Within SevenNet-0 (machine-learned potential), NbTiHf2N in P4/mmm, #123 is found to have a B_0 of 141 GPa.
MoGe2C3 in P3m1, #156 was studied in r2SCAN, where its frequency of the lowest Γ-point optical mode (negative values denote imaginary frequencies) equals 101.3 1/cm.